Calculations on GdAgTe2 (P-421m, tetragonal) with r2SCAN+rVV10 shifted to the HSE06 gap yield a refractive index at 589 nm (across c) of 3.91 and a refractive index at 589 nm (along c) of 3.83.
Calculations on Mg3In2S6 (R3, rhombohedral) with r2SCAN+rVV10 shifted to the HSE06 gap yield a refractive index at 589 nm (across c) of 2.24 and a refractive index at 589 nm (along c) of 2.22.
Calculations on CdGaCl5 (C2/c, monoclinic) with r2SCAN+rVV10 shifted to the HSE06 gap yield a refractive index at 589 nm (at 15° from a) of 1.78, a refractive index at 589 nm (along b) of 1.79 and a refractive index at 589 nm (at 13° from c) of 1.83.
With r2SCAN+U shifted to the HSE06 gap, we obtain for Li2CoBr4 (P2/m, monoclinic) a refractive index at 589 nm (at 48° from c) of 1.90, a refractive index at 589 nm (at 29° from a) of 1.92 and a refractive index at 589 nm (along b) of 1.93.
With r2SCAN shifted to the HSE06 gap, we obtain for La2CuIrO6 (C2/m, monoclinic) a refractive index at 589 nm (at 49° from a) of 2.38, a refractive index at 589 nm (at 16° from c) of 3.26 and a refractive index at 589 nm (along b) of 3.71.
Calculations on Cs3GaTe3 (C2/m, monoclinic) with r2SCAN+rVV10 shifted to the HSE06 gap yield a refractive index at 589 nm (at 36° from c) of 2.22, a refractive index at 589 nm (along b) of 2.32 and a refractive index at 589 nm (at 49° from a) of 2.38.
With r2SCAN+U shifted to the HSE06 gap, we obtain for NaAlVF6 (P-31c, trigonal) a refractive index at 589 nm (across c) of 1.42 and a refractive index at 589 nm (along c) of 1.41.
Calculations on LiRuF4 (P21/c, monoclinic) with r2SCAN shifted to the HSE06 gap yield a refractive index at 589 nm (perpendicular to the bc plane) of 1.72, a refractive index at 589 nm (along b) of 1.97 and a refractive index at 589 nm (along c) of 2.03.
Calculations on CsLiSnBr6 (P312) with r2SCAN+rVV10 shifted to the HSE06 gap yield a refractive index at 589 nm (across c) of 1.87 and a refractive index at 589 nm (along c) of 1.83.
With r2SCAN+rVV10 shifted to the HSE06 gap, we obtain for AgCd5Cl12 (C2/m, monoclinic) a refractive index at 589 nm (at 38° from a) of 1.88, a refractive index at 589 nm (at 50° from c) of 2.08 and a refractive index at 589 nm (along b) of 2.22.
Calculations on Cs3DyY2S6 (C2/m, monoclinic) with r2SCAN+rVV10 shifted to the HSE06 gap yield a refractive index at 589 nm (perpendicular to the ab plane) of 2.22, a refractive index at 589 nm (along a) of 2.29 and a refractive index at 589 nm (along b) of 2.29.
With r2SCAN+rVV10 shifted to the HSE06 gap, we obtain for C6H6CdN4 (P-1, triclinic) a refractive index at 589 nm (at 57° from c) of 1.62, a refractive index at 589 nm (at 51° from c) of 1.65 and a refractive index at 589 nm (at 35° from b) of 1.71.
With r2SCAN+rVV10 shifted to the HSE06 gap, we obtain for FrGdCdSe3 (Cmcm, orthorhombic) a refractive index at 589 nm (along a) of 2.52, a refractive index at 589 nm (along b) of 2.39 and a refractive index at 589 nm (along c) of 2.55.
Calculations on NaLiTi3O7 (Fmmm) with r2SCAN shifted to the HSE06 gap yield a refractive index at 589 nm (along a) of 2.17, a refractive index at 589 nm (along b) of 2.19 and a refractive index at 589 nm (along c) of 2.20.
With r2SCAN shifted to the HSE06 gap + spin-orbit coupling, we obtain for Cs2PbIBrCl2 (I4mm) a refractive index at 589 nm (across c) of 2.06 and a refractive index at 589 nm (along c) of 2.08.
Calculations on Ag2PbF6 (P-1, triclinic) with r2SCAN+rVV10 shifted to the HSE06 gap yield a refractive index at 589 nm (at 9° from b) of 1.71, a refractive index at 589 nm (nearly perpendicular to the ab plane) of 2.49 and a refractive index at 589 nm (at 3° from a) of 4.20.